HSE06 ΔSCF on r²SCAN+rVV10 geometries predicts that a surface Hf atom (bonded to 5 O, and to Cl of the adsorbate; 0.9 Å below the adsorbate-free surface's top heavy atom; one of 2 alike) beside intact adsorbed SiCl4 on bare (001) surface of monoclinic HfO2 (surface coverage 0.95 nm⁻²) (remark: its lab check passed, but had no case like this; the surface is metastable, as it has a lower form; at best metastable, as a reacted form is lower; less sure for a transition metal in a compound) has a Hf 4f7/2 relative binding energy (substrate line set to zero) of 0.16 eV.